tetragonal Zr3Ti2Fe2Pd4Sn5 (space group #137) was studied in r2SCAN meta-GGA, where its formation enthalpy equals -0.6 eV per atom. trigonal YZrO2N (space group #164) was studied in r2SCAN meta-GGA, where its V/N equals 13 Å^3/atom. HgCd3S4 (space group Pm-3m) was studied in r²SCAN+rVV10, where its density ρ equals 6.86 g/cm³, its formation energy ΔEcp relative to the most competing phases equals 69 meV per atom, its E_coh equals 2.71 eV per atom and its DOS at EF equals 0.13 per eV per atom. The (20-21) facet of hexagonal TaCoAs2 (space group #194) (no spin) was studied in r2SCAN meta-GGA, where its electron work function equals 5.1 eV. Sc3MoN4 (space group C2) was studied in r2SCAN meta-GGA, where its stabilization energy of the best altermagnetic state over the best non-altermagnetic state equals -18.2 meV per magnetic atom. trigonal KSbTeO6 (space group #149) was studied in r²SCAN+rVV10, where its bulk modulus B equals 62 GPa. cubic Na3AcOs2Si2O12 (space group #201) was studied in HSE06 hybrid DFT, where its density ρ equals 7.47 g/cm³ and its formation energy ΔEcp relative to the most competing phases equals 179 meV per atom. triclinic Y3MoN5 (space group #2) was studied in r2SCAN meta-GGA, where its density ρ equals 5.37 g/cm³, its formation energy ΔEcp relative to the most competing phases equals 31 meV per atom and its E_coh equals 6.12 eV per atom. orthorhombic Li2Nb3O3 (space group #38) was studied in r2SCAN meta-GGA, where its net spin moment equals 0.0 μ_B/atom. Within r²SCAN+rVV10, triclinic Mg3O2(SeO3) (space group #2) is found to have a V/N of 11 Å^3/atom. orthorhombic Ca2FeRh4B4 (space group #69) (double counting: fixed, bands: r2scan, kelvin: 600) was studied in r²SCAN+DMFT at 600 K with a fixed double counting, where its smaller of the magnetic-ion shares of the valence and conduction band edge states in DMFT, taken as 0 when no gap exists or a wide band sets it equals 0.00 %. Within r2SCAN meta-GGA, orthorhombic NbCoB (space group #51) is found to have a V/N of 11 Å^3/atom. Within r²SCAN+rVV10, rhombohedral CoGaSe3 (space group #166) is found to have a V/N of 19 Å^3/atom. monoclinic Zr6AlGe (space group #8) was studied in PET-OMat, harmonic, on a structure that the potential relaxed and DFT didn't, where its lowest zone-center optical phonon frequency (MLIP, imaginary shown as negative) equals 12 cm^-1, its maximum phonon frequency at Γ from a machine-learned interatomic potential (no NAC) equals 373 cm^-1, its MLIP-predicted frequency of the softest cell-doubling mode (negative for an unstable mode) equals 6 cm^-1, its imaginary soft-mode frequency from an ML potential (most negative value, 0 if none) equals 0 cm^-1, its upper limit of the phonon spectrum predicted by an ML potential equals 373 cm^-1 and its mean phonon frequency ⟨ω⟩ (MLIP) equals 154 cm^-1. Within r2SCAN meta-GGA, the (30-1) surface of Co3Se4 (space group C2/m) is found to have an electron work function of 5.2 eV. Within r²SCAN+U, rhombohedral BaNi(SeO3)2 (space group #148) is found to have a calculated lowest direct bandgap of 4.31 eV.